When Al3In5O12 (P1) is calculated with PBE, the calculated energy gap is 1.71 eV.